{"compound": "Mg2HfTiO6 (magnesium hafnium titanium oxide)", "space_group": "R3", "method": "AM05", "remark": "doubtful: it includes the strain energy of another functional's geometry", "energy of mixing from MgTiO3 and MgHfO3 in the R-3 structure [meV/atom]": 3.997}